formula; system; method; remark; ΔE‡ (from the adsorbed state) [eV]; relative energy of the transition state (zero = separated reactants) [eV]; reverse reaction barrier [eV]
2×1-reconstructed Si(001), otherwise Cl-terminated; reaction H2S(g) → SH* + H* (dissociative adsorption) at the two atoms of one dimer (bare Si and bare Si), 2.36 nm² surface cell; r²SCAN+rVV10; this method missed its lab check on barriers; 0.23; -0.94; 1.86